{"formula": "Ti6ZnBi2", "sg": "P-62m", "xc": "r2SCAN", "net magnetic moment [μB per atom]": 0.0}